Q: What does r2SCAN on HSE06 geometries give for interstitial scandium (Sc_i) in diamond cubic silicon (charge +2, spin 1/2, about C3v symmetry, nucleus: Si with 4 Si at 2.36 Å, 4.53 Å from the atom with the most spin, mean of 3 alike)?
A: The net spin on the atom (in its Voronoi cell) is 0.006 electrons.